First-principles data

D019 trititanium aluminide, V(Al) (q = 0), 24-atom host supercell, Al-rich regime by rev-vdW-DF2 (remark: doubtful: it includes the strain energy of another functional's geometry) → defect formation energy 3.86 eV